DFT results

[MACE-MPA-0 (machine-learned potential)] Ag3CuAl3 (space group I4mm), (110) surface, 8.4 Å film: specific surface energy = 0.86 J/m^2
[PBEsol+D3(BJ)] Bi5Sb7(010) (space group Cm, no. 8), 6.6 Å thick layer (remark: doubtful: it includes the strain energy of another functional's geometry): specific surface energy = 0.76 J/m^2